Computed values

Q: What does HSE06 on r2SCAN geometries give for β-Ga₂O₃ (C2/m) with substitutional Hf_Ga at a concentration of 1.6×10²¹ cm⁻³ (4.17% of Ga sites) (ordered array of neutral impurities, 6 nearest-neighbor O, pure host's r2SCAN lattice, local symmetry C_s, spin-orbit coupling neglected) (remark: this method missed its lab check)?
A: The optical mass for E ∥ a in the rigid-band model of the undoped crystal at matched electron density is 0.482 m₀, the electron optical effective mass along b from the rigid bands of the pristine host at equal carrier density is 0.460 m₀ and the optical mass for E ⊥ ab in the rigid-band model of the undoped crystal at matched electron density is 0.457 m₀.

Q: What does TASK on r2SCAN geometries give for C2/m β-Ga₂O₃ with 1.11% F substitution on the O sublattice (6.3×10²⁰ dopants/cm³) (charge-neutral periodic doping, site bonded to 3 gallium atoms (1 tetrahedral), cell fixed to the undoped r2SCAN lattice, dopant site symmetry m, no spin-orbit interaction) (remark: the same calculation in HSE06 missed its lab check; another form is close in energy, and other methods may prefer it)?
A: The optical mass for E ∥ a in the rigid-band model of the undoped crystal at matched electron density is 0.421 m₀, the electron optical effective mass along b from the rigid bands of the pristine host at equal carrier density is 0.403 m₀ and the optical mass for E ⊥ ab in the rigid-band model of the undoped crystal at matched electron density is 0.396 m₀.

Task: estimate the r²SCAN result for β-Ga₂O₃ (C2/m) with substitutional Ge_Ga at a concentration of 1.6×10²¹ cm⁻³ (4.17% of Ga sites) (ordered array of neutral impurities, 4 nearest-neighbor O, pure host's r2SCAN lattice, local symmetry C_s, spin-orbit coupling neglected) (remark: the same calculation in HSE06 missed its lab check; another form is close in energy, and other methods may prefer it).
Answer: optical mass for E ∥ a in the rigid-band model of the undoped crystal at matched electron density 0.501 m₀, electron optical effective mass along b from the rigid bands of the pristine host at equal carrier density 0.479 m₀ and optical mass for E ⊥ ab in the rigid-band model of the undoped crystal at matched electron density 0.475 m₀

Task: estimate the LAK on r2SCAN geometries result for C2/m β-Ga₂O₃ with 1.67% Sn substitution on the Ga sublattice (6.3×10²⁰ dopants/cm³) (ordered array of neutral impurities, 6 nearest-neighbor O, pure host's r2SCAN lattice, local symmetry C_s, spin-orbit coupling neglected) (remark: the same calculation in HSE06 missed its lab check).
Answer: optical mass for E ∥ a in the rigid-band model of the undoped crystal at matched electron density 0.400 m₀, electron optical effective mass along b from the rigid bands of the pristine host at equal carrier density 0.393 m₀ and optical mass for E ⊥ ab in the rigid-band model of the undoped crystal at matched electron density 0.386 m₀

Q: What does TASK on r2SCAN geometries give for β-Ga2O3 (C2/m) with Si on 8.33% of the Ga sites (3.2×10²¹ cm⁻³) (periodic array of neutral dopants, site beside 4 O, at the undoped r2SCAN lattice, no spin-orbit coupling) (remark: the same calculation in HSE06 missed its lab check)?
A: The optical mass for E ∥ a in the rigid-band model of the undoped crystal at matched electron density is 0.648 m₀, the electron optical effective mass along b from the rigid bands of the pristine host at equal carrier density is 0.576 m₀ and the optical mass for E ⊥ ab in the rigid-band model of the undoped crystal at matched electron density is 0.571 m₀.

Task: estimate the r²SCAN result for β-Ga₂O₃ (C2/m) with substitutional Br_O at a concentration of 1.6×10²¹ cm⁻³ (2.78% of O sites) (periodic array of neutral dopants, site beside 3 Ga (1 of them tetrahedral), at the undoped r2SCAN lattice, no spin-orbit coupling) (remark: the same calculation in HSE06 missed its lab check; forms that distort the whole host were lower).
Answer: optical mass for E ∥ a in the rigid-band model of the undoped crystal at matched electron density 0.501 m₀, electron optical effective mass along b from the rigid bands of the pristine host at equal carrier density 0.479 m₀ and optical mass for E ⊥ ab in the rigid-band model of the undoped crystal at matched electron density 0.475 m₀

Q: What does r²SCAN give for β-Ga2O3 (C2/m) with Ta on 2.5% of the Ga sites (9.5×10²⁰ cm⁻³) (periodic array of neutral dopants, site beside 6 O, at the undoped r2SCAN lattice, no spin-orbit coupling) (remark: the same calculation in HSE06 missed its lab check)?
A: The optical mass for E ∥ a in the rigid-band model of the undoped crystal at matched electron density is 0.436 m₀, the electron optical effective mass along b from the rigid bands of the pristine host at equal carrier density is 0.424 m₀ and the optical mass for E ⊥ ab in the rigid-band model of the undoped crystal at matched electron density is 0.417 m₀.

Q: What does r²SCAN give for β-Ga2O3 (C2/m) with Nb on 2.5% of the Ga sites (9.5×10²⁰ cm⁻³) (periodic array of neutral dopants, site beside 6 O, at the undoped r2SCAN lattice, site symmetry m, no spin-orbit coupling) (remark: the same calculation in HSE06 missed its lab check; dopant states pin the Fermi level, so the carrier count is an estimate)?
A: The optical mass for E ∥ a in the rigid-band model of the undoped crystal at matched electron density is 0.382 m₀, the electron optical effective mass along b from the rigid bands of the pristine host at equal carrier density is 0.376 m₀ and the optical mass for E ⊥ ab in the rigid-band model of the undoped crystal at matched electron density is 0.367 m₀.

Q: What does LAK on r2SCAN geometries give for β-Ga2O3 (C2/m) with Ge on 1.67% of the Ga sites (6.3×10²⁰ cm⁻³) (periodic array of neutral dopants, site beside 4 O, at the undoped r2SCAN lattice, site symmetry m, no spin-orbit coupling) (remark: the same calculation in HSE06 missed its lab check; another form is close in energy, and other methods may prefer it)?
A: The optical mass for E ∥ a in the rigid-band model of the undoped crystal at matched electron density is 0.400 m₀, the electron optical effective mass along b from the rigid bands of the pristine host at equal carrier density is 0.393 m₀ and the optical mass for E ⊥ ab in the rigid-band model of the undoped crystal at matched electron density is 0.386 m₀.

Task: estimate the LAK on r2SCAN geometries result for C2/m β-Ga₂O₃ with 2.5% Ge substitution on the Ga sublattice (9.5×10²⁰ dopants/cm³) (ordered array of neutral impurities, 4 nearest-neighbor O, pure host's r2SCAN lattice, local symmetry C_s, spin-orbit coupling neglected) (remark: the same calculation in HSE06 missed its lab check; another form is close in energy, and other methods may prefer it).
Answer: optical mass for E ∥ a in the rigid-band model of the undoped crystal at matched electron density 0.436 m₀, electron optical effective mass along b from the rigid bands of the pristine host at equal carrier density 0.425 m₀ and optical mass for E ⊥ ab in the rigid-band model of the undoped crystal at matched electron density 0.419 m₀

Q: What does TASK on r2SCAN geometries give for C2/m β-Ga₂O₃ with 1.67% Zr substitution on the Ga sublattice (6.3×10²⁰ dopants/cm³) (neutral dopant in a periodic supercell, site coordinated by 6 O, undoped r2SCAN lattice parameters, without SOC) (remark: the same calculation in HSE06 missed its lab check)?
A: The optical mass for E ∥ a in the rigid-band model of the undoped crystal at matched electron density is 0.421 m₀, the electron optical effective mass along b from the rigid bands of the pristine host at equal carrier density is 0.403 m₀ and the optical mass for E ⊥ ab in the rigid-band model of the undoped crystal at matched electron density is 0.396 m₀.